hydroxylated hexagonal La2O3(0001), with 10.0 OH per nm², surface O atom (bonded to 3 La, and to Al of the adsorbate; 0.8 Å below the adsorbate-free surface's top heavy atom) beside the adsorbed product of the step O-AlMe2* + H2O → O-AlMe(OH)* + CH4 (earlier: AlMe3 monomer binds at O-H and loses Me as CH4), coverage 0.83 per nm² by r²SCAN+rVV10 (remark: one of several forms of this termination; the surface is metastable, as it has a lower form; the product may have lower forms) -> shortest O-La bond distance 2.48 angstrom, longest O–La bond length 2.59 angstrom, d(O–Al_ads) 1.76 angstrom
B4 ZnO, Pd_Zn center, charge 0, spin 1, about Cs symmetry, nucleus: Zn with 4 O at 1.96 to 1.98 Å, 3.16 Å from the atom with the most spin, mean of 2 alike by DD-PBE0 on HSE06 geometries (remark: the isotropic part lacks core polarization) -> isotropic hyperfine coupling constant of ⁶⁷Zn -1.71 MHz, axial component (A∥ − A_iso)/2 of the ⁶⁷Zn hyperfine tensor -0.34 MHz
ordered Hf0.5Zr0.5O2 (Pc), (Y_Zr + H_i) complex, net spin moment: 0 μB for charge 0, 1 μB for charge -1 by DD-r²SCAN (remark: one charge is never the lowest (negative U); such values missed their lab check) -> vertical electron photoionization energy of the defect in charge state -1 1.78 eV
Si2N2O (Cmc21), B on Si's site next to O on N's site, in its lowest form at each charge by DD-r²SCAN (remark: the pair may not be bound; not checked against measurements) -> lowest principal value of the elastic dipole tensor for q = -2, EF = E_VBM (positive = expansive) -14.2 eV, middle principal elastic dipole moment at charge -2, Fermi level at VBM (sign convention: positive expands the crystal) 4.6 eV, largest principal value of the elastic dipole tensor in charge state -2 with the Fermi level at the VBM (positive for lattice expansion) 14.1 eV
SiI2CH3 adsorbed on the TiSi2 (131) facet terminated by silicon and titanium (C54 structure, a axis shortest, c axis longest) by optB88-vdW//rev-vdW-DF2 (remark: the same calculation in rev-vdW-DF2 missed its lab check; some starts fell apart, so it may be short-lived) -> formation energy ΔEf with respect to gaseous CH4, SiH4, HI and H2 -3.81 eV
a-GeSe, reaction Ge-Ge + CH3OH → Ge-OCH3 + H-Ge of one molecule with one Ge-Ge bond, a 2.52-Å bond chosen so that both the transition state and the product are low in energy, with 3 Se and 1 Ge on the attacked Ge and 2 Se and 2 Ge on the leaving Ge at 96°, 102° and 140° to the bond by rev-vdW-DF2 on r²SCAN+rVV10 geometries (remark: not checked against measurements; a learned potential made the glass) -> pre-reactive complex energy relative to the separated reactants (free molecule and empty glass) 0.00 eV
gas-phase reaction Hf(CH3O)(MeCp)2(CH3) + SiH(NH2)3 → HfH(MeCp)2(CH3) + Si(NH2)3(OCH3), second reactant: a molecular model of a hydride on nitride; surface modeled: silicon nitride by r²SCAN-D4//ωB97X-D3(BJ) (remark: not checked against measurements; the saddle lies below the separated products; part of the path wasn't followed, so the barrier may be higher) -> enthalpy of activation at 298 K measured from the separated reactants along the singlet path 20.7 kJ/mol
the gas-phase ligand exchange CoCl2 + Si2H6 → CoHCl + SiH3SiH2Cl by r²SCAN-D4//ωB97X-D3(BJ) (remark: not checked against measurements; the saddle lies below the separated products) -> activation enthalpy ΔH‡ at 298 K (quartet pathway, relative to isolated reactants) 30.8 kJ/mol
diamond cubic Si, (Te_Si + Te_Si) complex, net spin moment: 0 μB for charge +2, 1 μB for charge +1 by DD-r²SCAN (remark: it has rearranged away from the named sites; such values missed their lab check) -> vertical optical emission energy, conduction band to defect, charge +2 before capture 0.36 eV, vertical electron photoionization energy of the defect in charge state +1 0.43 eV, vertical luminescence energy for valence-band hole capture, initial defect charge +1 0.71 eV, vertical photoionisation energy for hole release from charge state +2 0.79 eV
interstitial B at the Σ5 (210)[001] symmetric tilt grain boundary in CsCl-type NiAl, GB area per B atom 0.37 nm², pulled perpendicular to the GB at 0 K with Poisson contraction suppressed, GBs spaced 14 Å apart in a 88-site bicrystal of minimum transverse size 5.7 Å, strain referred to the length L0 of the pure bicrystal by r²SCAN -> distance between the Al-Ni neighbours that the load stretches most (at 0% strain) 2.59 Å, radius of the largest empty sphere between nuclei at 0% strain 2.0 angstrom
Ta4N3 (I4/mmm), Sc_Ta center, rocksalt superstructure with ordered vacancies, minimum over the inequivalent sites by PBEsol on r²SCAN geometries (remark: not checked against measurements) -> defect formation energy of dissolved Sc, chemical potentials fixed by bulk Sc and bulk Ta -1.81 eV
ZrN (Fm-3m), (210) slab, slab thickness 15.4 Å, 1×1 surface unit cell, geometry optimized, interplanar distance at the cut 1.03 Å, mixed Zr/N termination on both faces, Zr at depth 1.89 Å from the uppermost atom by r²SCAN (remark: r2SCAN probably overstates the clean faces' magnetism) -> out-of-plane displacement Δz from the bulk site (positive outward) 0.12 angstrom, lateral atomic relaxation from the bulk-truncated position 0.11 angstrom, Bader charge 1.99 e, shortest zirconium-nitrogen distance 2.224 angstrom
Br adsorbed on clean Mo(211), coverage 1.0 nm⁻², removal of one surface atom as Mo(g), cell area 0.97 nm² by rev-vdW-DF2//r²SCAN+rVV10 (remark: not checked against measurements; an upper bound; its electronic state is in doubt; r2SCAN+rVV10's magnetism here may be an artefact) -> minimum removal energy over the sites sampled, any ligands coming from the surface 7.73 eV
formation of H2SO4 and SiH3(OH) from S(O)2(OH)(OOH) and SiH4 in aqueous solution, 1 M undissociated species in pure water, implicit solvent only by PBE0-D3(BJ)/SMD//B3LYP-D4 (remark: checked against only a few measurements) -> ΔG at 25 °C -428.2 kJ/mol
As_2O≡Ga• centre near the interface of Al2O3 on Ga-terminated GaAs(001), 0.5 Å into the GaAs from interface 2, the lower cation-terminated (001) face of GaAs against Al2O3, total charge 0, reaction: Ga• + HF → Ga-F + H by r²SCAN+rVV10 (remark: one path at one site in one model; the released atom ends up bonded, not free; the top is that of the reactants' approach, before the bond breaks; not checked against measurements) -> transition-state energy relative to the isolated neutral dangling bond and gas-phase HF -0.06 eV
amorphous In-Ga-Zn oxide (In:Ga:Zn = 1:3:6), O atom (bonded to 1 Ga and 3 Zn at 1.89 to 2.12 Å), defect-free, quenched sample 8 by LAK on r²SCAN geometries (remark: such values missed their lab check; a learned potential made the glass; the sign means little, as η is near 1) -> electric quadrupole coupling constant C_Q of the O-17 nucleus 3.31 MHz
V_N–O pair near the SiO2/GaN(1-100) heterointerface, 0.5 Å from interface 1 on the GaN side by HISS (remark: one site in one model; the defect moves or rebonds away from this site; includes a wider rearrangement of the stack; not checked against measurements) -> energy change upon passivation, with atoms supplied by or released as O2 molecules and the Fermi energy at the center of the GaN bandgap (negative when exothermic) -4.67 eV, passivation reaction energy (negative if exothermic) from H2O, releasing H2 (Fermi level at mid-gap of GaN) -1.91 eV
Ir (Fm-3m), cleavage along a (111) plane doped with Zr at Ir sites, Γ_Zr = 3.91 nm⁻² (1 per 4 primitive 2D cells), cell charge q = 0, cut between atomic planes spaced by 2.22 Å, post-cleavage state with Zr on the geometry-optimized surface by r²SCAN -> electron work function (of the face with Zr) 4.68 eV
the reaction Rh(MeCp)(chd)* + O* → Rh(chd)* + cyclo[C(CH3)(O)CHCHCHCH]* on Rh(211), chd: 1,3-cyclohexadiene by harmonic transition-state theory on rev-vdW-DF2 (remark: this method missed its lab check on barriers; an adsorbate's ring lies on the surface, and has nearly left its metal; the barrier may be too low, as DFT didn't follow the whole path; only an estimate, as no saddle converged) -> base-10 logarithm of the per-site forward rate constant in s⁻¹ at 200 °C and unit coverages 0.3, base-10 logarithm of the per-site forward rate constant in s⁻¹ at 300 °C and unit coverages 2.5, base-10 logarithm of the per-site forward rate constant in s⁻¹ at 400 °C and unit coverages 4.1
D0₂₃-ZrAl3(110) (Al-terminated) with an adlayer of F atoms, A = 1.47 nm² by rev-vdW-DF2 (remark: the surface itself rearranges; lies above a mixture of thinner and denser layers in rev-vdW-DF2) -> WF at 8.2 per nm² 4.57 eV, layer-averaged Bader charge of the adsorbates at a surface density of 8.2 nm⁻² -0.96 e, WF at 10.2 per nm² 5.06 eV, layer-averaged Bader charge of the adsorbates at a surface density of 10.2 nm⁻² -0.94 e, WF at 12.2 per nm² 4.70 eV, layer-averaged Bader charge of the adsorbates at a surface density of 12.2 nm⁻² -0.93 e
diffusion of the Mo self-interstitial along the (103)[010] symmetric tilt grain boundary in C11b MoSi2 by RPBE (remark: not checked against measurements) -> point-defect segregation energy from bulk MoSi2 (negative if exothermic) -2.12 eV
gaseous InMe2(nBu), name: butyldimethylindium by G0W0@ωB97X-D3(BJ)//ωB97X-D3(BJ) (remark: not checked against measurements) -> vertical ionization energy from occupied level 14 (counted from the HOMO, degenerate levels as one) 22.8 eV, vertical ionization energy from occupied level 15 (counted from the HOMO, degenerate levels as one) 23.6 eV, vertical ionization energy from occupied level 16 (counted from the HOMO, degenerate levels as one) 23.6 eV, vertical ionization energy from occupied level 17 (counted from the HOMO, degenerate levels as one) 23.7 eV, vertical ionization energy from occupied level 18 (counted from the HOMO, degenerate levels as one) 25.1 eV
Al2O3/GaN(0001) with N_O near the interface, amorphous Al2O3 on GaN(000-1) (N face), interface no. 2, 1.1 Å from the interface into the Al2O3, site with 3 Al nearest neighbours by HSE (remark: one site in one model; this method missed its lab check; includes rebonding) -> total mass-weighted displacement, +1/0 5.4 amu^½ Å
monoclinic HfO2 (P21/c), (Ba_Hf + N_O) complex, most stable configuration of each charge state by HSE (remark: the supercell may bias an open shell's anisotropy; not checked against measurements) -> lowest principal value of the elastic dipole tensor for q = +2, EF = E_VBM (positive = expansive) 12.7 eV, middle principal elastic dipole moment at charge +2, Fermi level at VBM (sign convention: positive expands the crystal) 23.7 eV, largest principal value of the elastic dipole tensor in charge state +2 with the Fermi level at the VBM (positive for lattice expansion) 30.4 eV
amorphous phase of In-Ga-Zn-O with 1:1:4 cation stoichiometry, Zn atom (bonded to 4 O; 3.11 Å from the defect) at an O vacancy holding one H (charge +1; as H on metal; the missing O was bonded to 1 Ga and 2 Zn; nearest metals Ga at 1.8 Å, Zn at 2.1 Å, Zn at 2.8 Å, Zn at 3.2 Å and Zn at 3.3 Å) by r²SCAN (remark: such values missed their lab check; a learned potential made the glass) -> C_Q(⁶⁷Zn) 43.4 MHz, EFG tensor asymmetry 0.10
H:Si0.5Ge0.5(100)-(2×1) with both atoms of every dimer singly H-terminated, Cl atom (in Cl3In; bonded to In; one of 2 alike) of reacted InCl3 (inserted into a surface Ge-Si bond), coverage 0.82 × 10¹⁴ cm⁻² by r²SCAN ΔSCF on r²SCAN+rVV10 geometries (remark: its lab check passed, but had no case like this; one random arrangement of the alloy; other products may be lower) -> Cl 2p3/2 core ionization energy (relative to the vacuum level of the surface with no adsorbate, calibrated using one experimental peak) 202.71 eV
a-Ga-Zn-O (cation ratio Ga:Zn = 1:5), O atom (bonded to 1 Ga and 2 Zn; 3.00 Å from the defect) at interstitial H (charge -1; as H on metal; nearest metals Zn at 1.6 Å, Zn at 1.7 Å, Zn at 2.7 Å, Zn at 2.9 Å and Zn at 3.0 Å) by r²SCAN (remark: such values missed their lab check; a learned potential made the glass; usually not the lowest form at this charge; includes a lasting rearrangement of the glass) -> electric quadrupole coupling constant C_Q of the O-17 nucleus 5.63 MHz, EFG tensor asymmetry 0.35
orthorhombic Sb2Se3, Cl_i center, using elemental reference phases for the atomic chemical potentials by rev-vdW-DF2 with HSE06 band edges (remark: a lower state may be missing; not converged with the cell's size; not checked against measurements) -> defect formation energy with EF halfway between the VBM and CBM -0.18 eV, equilibrium charge state for a mid-gap Fermi level -1 e
bare TiN(100), I atom (in H2ISi; bonded to Si, and to Ti of the surface) of the adsorbed product of the step SiH2I2 → SiH2I* + I*, coverage 0.86 per nm² by RPBE ΔSCF on r²SCAN+rVV10 geometries (remark: its lab check passed, but had no case like this; the program warned about the relaxation's electronic state; the product may have lower forms) -> I 3d5/2 binding energy (referenced to the Fermi level, calibrated to one measured line) 620.22 eV
α-cristobalite SiO2(101) with 4.9 single silanols per nm², band of the Si-O stretch of OH bonded to Si (mixed with the bend of OH bonded to Si; motion of the slab's own bonds; 8 modes per cell) at the reacting site before the step O-H* + SiMe3Cl → O-SiMe2Cl* + CH4, 1.6 nm² cell by GGA-PBEsol (remark: such values missed their lab check in r2SCAN+rVV10) -> intensity-weighted band centre (harmonic) 910 cm⁻¹
a-In-Zn-O (cation ratio In:Zn = 1:2), H atom (of a hydroxyl; nearest O at 0.969 and 2.44 Å; its O has Zn at 2.05 Å (which has 4 O), Zn at 2.10 Å (5 O), In at 2.30 Å (6 O)) at interstitial H (charge +1; as a hydroxyl; nearest metals Zn at 2.4 Å, Zn at 2.5 Å, Zn at 2.6 Å, Zn at 2.7 Å and In at 2.7 Å) by r²SCAN (remark: such values missed their lab check, which had only other elements; a learned potential made the glass) -> NQCC C_Q for ²H 0.295 MHz, EFG tensor asymmetry 0.02
a-In-Ga-O (cation ratio In:Ga = 1:5), O atom (bonded to 1 In and 2 Ga at 1.83 to 2.19 Å), quenched structure 6, no defects by LAK on r²SCAN geometries (remark: such values missed their lab check; a learned potential made the glass) -> electric quadrupole coupling constant C_Q of the O-17 nucleus 5.46 MHz